Calculations on Cs2AgPuI6 (C2/m) with r2SCAN+U yield a formation energy per atom of -1.41 eV per atom. With r2SCAN, we obtain for Zr4NiGa (I422) a formation energy per atom of -0.38 eV per atom. With r2SCAN, we obtain for Zr2VMnGe2 (P-4m2) a formation energy per atom of -0.72 eV per atom. With r2SCAN, we obtain for Yb2Au2Pb (P4/mbm) a formation energy per atom of -0.83 eV per atom. Calculations on Tl2Pa3Se8 (C2/m) with r2SCAN+rVV10 yield a formation energy per atom of -1.26 eV per atom. With r2SCAN+rVV10, we obtain for C6H6BrCuNO4 (P2_1/c) a formation energy per atom of -0.41 eV per atom. With r2SCAN+rVV10, we obtain for Ba2GaBiP (P2_1/m) a formation energy per atom of -0.98 eV per atom. Calculations on Y2MnAg (P4/mmm) with r2SCAN yield a formation energy per atom of -0.16 eV per atom. With r2SCAN, we obtain for Pd3Bi2Se (C2/c) a formation energy per atom of -0.24 eV per atom. Calculations on TlNbO4 (P2/c) with r2SCAN yield a formation energy per atom of -2.04 eV per atom. When CaSiO3 (triclinic, P-1) is measured, the formation enthalpy is -1635 kJ/mol. With r2SCAN, we obtain for CaSiO3 (P2_1/m) a formation energy per atom of -3.22 eV per atom. Calculations on NaHg2I5 (P1) with r2SCAN+rVV10 yield a formation energy per atom of -0.57 eV per atom.